When the neutral point defect Ga(i) in InGa4PSb4 [R3m] (cell size N_atoms = 30) is calculated with r²SCAN-L, the density of states within about 0.4 eV of the Fermi level is 0.174 states/eV per atom.